Simulation summary

| Crystal | System | Functional | Remark | Result |
|---|---|---|---|---|
| Ga on Si's site near the interface of SiO2 on the polar faces of GaN | 2.0 Å into the amorphous SiO2 from interface 2, the N face, (000-1), of GaN against SiO2, at a site bonded to 1 N + 3 O | TASK | one site in one model; one charge is only metastable; involves a charge at which the stack's own anions bond to each other; the same calculation in HSE06 missed its lab check | transition level above valence band of GaN (+1/0) -0.43 eV |
| an O vacancy near the interface of Al2O3 on GaN(0001) | 2.7 Å into the amorphous Al2O3 from interface 1, the Ga face, (0001), of GaN against Al2O3 | HSE06 | one site in one model; one charge is only metastable; includes a wider rearrangement of the stack; the carrier is trapped on other atoms nearby; a lower structure may be missing; this method missed its lab check | transition level above valence band of GaN (+2/+1) 4.01 eV |
| Al-vacancy defect near the interface of pseudomorphically strained Al0.5Ga0.5N on GaN(0001) | in Al0.5Ga0.5N, 4.1 Å from interface 1 (GaN (0001), Ga face, against Al0.5Ga0.5N), 4 N first neighbours | HSE06 | one site in one model; a metastable level; the defect moves or rebonds away from this site; a broken-symmetry spin state; this method missed its lab check | transition level above valence band of GaN (+2/+1) 0.79 eV; transition level below conduction band of GaN (+2/+1) 2.42 eV; transition level above valence band of Al0.5Ga0.5N (+2/+1) 1.06 eV; transition level below conduction band of Al0.5Ga0.5N (+2/+1) 3.09 eV |
| Si substituting for N near the Si3N4/GaN interfaces on both polar faces | Si3N4/GaN interface 1, gallium-polar (0001) orientation of the GaN, 3.9 Å into the GaN | HISS | one site in one model; a metastable level in HSE06; the same calculation in HSE06 missed its lab check | transition level above valence band of GaN (0/-1) 2.26 eV |
| nitrogen vacancy near the interface of (0001)-oriented GaN with HfO2 | 0.9 Å into the GaN from interface 2 (N-face (000-1) GaN against HfO2), site bonded to 3 Ga + 1 Hf | HISS | one site in one model; the defect moves or rebonds away from this site; includes a wider rearrangement of the stack; the same calculation in HSE06 missed its lab check | transition level above valence band of GaN (+3/-1) 3.34 eV |
| N vacancy with 2 H atoms added near the interface between Al2SiO5 and GaN(0001) | Al2SiO5/GaN interface 1, gallium-polar (0001) orientation of the GaN, 1.5 Å into the GaN | TASK | one site in one model; its depth differs with its charge; the same calculation in HSE06 missed its lab check | transition level above valence band of GaN (+1/-1) 2.72 eV |